[r²SCAN] Ta diffusion in bulk hcp Ru (remark: this method missed its lab check): Ta_Ru–V_Ru pair migration barrier = 2.37 eV